Computed values

| Compound | Case | Theory | Remark | log10 k_b (s⁻¹ per site, unit coverages) at 300 °C |
|---|---|---|---|---|
| reaction Ru(C6H6)(chd)* + O* → Ru(cyclo[CCHCHCHCHCH])(chd)* + OH* on Ru(0001) | chd: 1,3-cyclohexadiene | harmonic transition-state theory on rev-vdW-DF2 | this method missed its lab check on barriers; an adsorbate's ring lies on the surface, and has nearly left its metal | -14.5 |